Simulation summary

CuAu-ordered GaSb₀.₅As₀.₅ by r2SCAN+rVV10 → heat capacity per unit mass at constant volume and 298 K 0.279 kJ/(kg K)
CaTi(PO₄)₂ [C2/c, No. 15] by HSE06 → high-frequency dielectric constant 3.21, n 1.79, refractive index anisotropy (Δn) 0.094, optical reflectivity at photon energies below Eg 0.080, electronic polarizability 14.7 Å³ per formula unit
Y₂CSe [R3̄m, No. 166] by r2SCAN (remark: without LO-TO splitting) → ω_max(Γ) 449 1/cm
strontium magnesium chromium nitride (Sr₂MgCrN₄) [Pmmn, No. 59], conduction electrons by r2SCAN+SOC (remark: The undoped crystal's own electrons and holes change the coefficient by 10 μV/K or more up to 10¹⁸ per cm³ at 900 K, and the second set's often at heavier doping and lower temperature too. Those values hang on the gap, and on giving electrons and holes the same relaxation time. r2SCAN usually makes a gap too narrow. HSE06 gives these bands a gap of 1.97 eV) → Seebeck coefficient α for a doping density of 1e+18/cm³ at 300 K -580 μV/K, Seebeck coefficient α for a doping density of 1e+19/cm³ at 300 K -383 μV/K, Seebeck coefficient α for a doping density of 1e+20/cm³ at 300 K -192 μV/K, Seebeck coefficient α for a doping density of 1e+21/cm³ at 300 K -45 μV/K
Gd3WO6Cl3 [P63/m], at 300 K by r2SCAN → lattice thermal conductivity along the a axis within a single 100 nm grain 1.2 W/m-K, b-axis lattice thermal conductivity of a single 100 nm grain 1.2 W/m-K, lattice thermal conductivity κL of an individual 100 nm crystallite along the c axis 2.9 W/m-K
gallium chromium fluoride (GaCrF₆) [R3̄, No. 148], at a temperature of 600 K by r2SCAN+U → 3rd-order/2nd-order force ratio in percent for thermal displacements with classical statistics 25, percentage contribution of four-phonon processes to the scattering of heat-carrying phonons 13, percentage of κ_lat carried by phonon coherences 9
LaCuSnS3 [P21/m] by r2SCAN (remark: has imaginary modes; without LO-TO splitting) → ω_max(Γ) 302 1/cm
bismuth niobium oxide (Bi₃NbO₇) [C222₁, No. 20] by r2SCAN (remark: has imaginary modes; without LO-TO splitting) → ω_max(Γ) 824 1/cm